SrCuSF [P4/nmm], -3.6% uniaxial strain along [001] | DFT-r2SCAN | 50th-percentile optical transition energy 6.815 eV | strain energy per atom 5.015 meV per atom | σ (uniaxial, tension positive) -2.442 GPa
Cr2NiAg [P4/mmm] | DFT-PBEsol | calculated electronic band gap 0.00 eV